Simulation summary

When fragmentation of a free SiF molecule into Si⁺ + F⁻ by inelastic electron scattering is calculated with CCSD(T)//ωB97X-D3(BJ) (remark: not checked against measurements), the thermochemical onset at 0 K is 10.82 eV.
When the gas-phase ion-pair formation e⁻ + SnMe3(Me-amd) → SnMe3⁺ + Me-amd⁻ + e⁻ (Me-amd: N,N'-dimethylacetamidinato) is calculated with ωB97M-V//ωB97X-D3(BJ) (remark: not checked against measurements), the thermochemical onset at 0 K is 7.76 eV.
We ran ωB97M-V//ωB97X-D3(BJ) on the gas-phase dissociative electron attachment e⁻ + GaEt2Cl → GaEtCl⁻ + C2H5 (remark: not checked against measurements) and found that its thermochemical onset at 0 K is 1.05 eV.
When the gas-phase ion-pair formation e⁻ + Ir(C5Me5)(C2H4) → Ir(C5Me5)⁻ + C2H4⁺ + e⁻ is calculated with r2SCAN-D4//ωB97X-D3(BJ) (remark: not checked against measurements), the thermochemical onset at 0 K is 12.25 eV.